Task: estimate the B2GP-PLYP-D3(BJ)//ωB97X-D3(BJ) result for dissociative ionization of gas-phase SiF2I2 by electron impact to give SiF2I⁺ + I + 2e⁻ (remark: not checked against measurements).
Answer: thermochemical threshold energy at 0 K 11.24 eV

Task: estimate the transition-state theory with Eckart tunneling on ωB97M-V//ωB97X-D3(BJ) result for the gas-phase protolysis Ir(EtCp)(cod) + CH3OH → Ir(CH3O)(cod) + EtCpH (EtCpH: 1-ethylcyclopentadiene, cod: 1,5-cyclooctadiene) (remark: this method missed its lab check on rates; in ωB97M-V at 300 °C it's limited by the products' separation, so only an upper bound; part of the path wasn't followed, so the barrier may be higher).
Answer: log10 of the rate constant in cm³ molecule⁻¹ s⁻¹ (100 °C, high-pressure limit) -35.5, log10 of the rate constant in cm³ molecule⁻¹ s⁻¹ (200 °C, high-pressure limit) -29.6, log10 of the rate constant in cm³ molecule⁻¹ s⁻¹ (300 °C, high-pressure limit) -26.0 and log10 of the rate constant in cm³ molecule⁻¹ s⁻¹ (400 °C, high-pressure limit) -24.0

Task: estimate the HSE06 on r2SCAN geometries result for a Zn atom (neighbours O at 1.91, 1.92 and 1.95 Å; H at 1.66 Å; nearest metal Zn at 2.81 Å; 1.66 Å from the defect) at an O vacancy holding two H (charge 0; as two H on metals; the missing O was bonded to 2 Ga and 1 Zn; nearest metals Ga at 1.8 Å, Zn at 2.0 Å, Zn at 2.5 Å, Zn at 2.6 Å and Zn at 3.5 Å) in amorphous Ga-Zn-O with Ga:Zn = 1:2 (remark: such values missed their lab check; a learned potential made the glass; includes a lasting rearrangement of the glass).
Answer: quadrupole coupling C_Q of ⁶⁷Zn 13.9 MHz and field-gradient asymmetry η 0.38

Q: What does r2SCAN give for a Zn atom (bonded to 4 O; 3.53 Å from the defect) at interstitial H (charge +1; as a hydroxyl; nearest metals In at 2.6 Å, Zn at 2.6 Å, In at 2.6 Å, Ga at 2.7 Å and Zn at 2.9 Å) in amorphous InGaZnO4 quenched at 3 K/ps (remark: such values missed their lab check; a learned potential made the glass; includes a lasting rearrangement of the glass)?
A: The quadrupole coupling C_Q of ⁶⁷Zn is 13.6 MHz and the field-gradient asymmetry η is 0.75.

Q: What does r2SCAN give for a Ga atom (neighbours O at 1.85, 1.88 and 1.89 Å; H at 2.06 Å; nearest metal Ga at 2.71 Å; 1.79 Å from the defect) with the most spin in its sphere at an O vacancy holding one H (charge 0; as H on metal; the missing O was bonded to 3 Ga; nearest metals Ga at 1.6 Å, Ga at 1.8 Å, Ga at 2.0 Å, Ga at 3.2 Å and Ga at 3.4 Å) in amorphous Ga2O3 (remark: not checked against measurements; a learned potential made the glass; this method's Ga and In couplings were 30 to 70% too small in two measured radicals; the isotropic part lacks core polarization; this form is never the stable one in HSE06)?
A: The isotropic ⁶⁹Ga hyperfine coupling is 1254 MHz, the principal ⁶⁹Ga hyperfine value (smallest in size) is 1209 MHz, the principal ⁶⁹Ga hyperfine value (middle in size) is 1211 MHz and the principal ⁶⁹Ga hyperfine value (largest in size) is 1341 MHz.

Q: What does transition-state theory on ωB97M(2)//PBE0-D3(BJ) give for the gas-phase reaction HfEtCl3 → HfHCl3 + C2H4 (remark: not checked against measurements; the saddle lies below the separated products)?
A: The log10 of the high-pressure rate constant in s⁻¹ (200 °C) is -2.3, the log10 of the high-pressure rate constant in s⁻¹ (300 °C) is 0.3 and the log10 of the high-pressure rate constant in s⁻¹ (400 °C) is 2.2.

Task: estimate the r2SCAN result for polar orthorhombic (Pca21) Hf0.5Zr0.5O2 with Ga on 6.25% of the cation sites and compensating vacancies on 1.56% of the O sites ((001) film at +2% biaxial strain, one quasi-random Hf15Zr15Ga2O63 cell) (remark: not checked against measurements).
Answer: mean static permittivity (at fixed strain) 28.1, static permittivity normal to the film (at fixed strain) 30.7, mean optical permittivity 4.78, static permittivity along the long axis a (at fixed strain) 21.2, static permittivity along b (at fixed strain) 32.4 and static permittivity along the polar axis c (at fixed strain) 30.7

Task: estimate the CCSD(T)//ωB97X-D3(BJ) result for gaseous AlH (name: aluminium monohydride) (remark: not checked against measurements).
Answer: vertical electron affinity 0.19 eV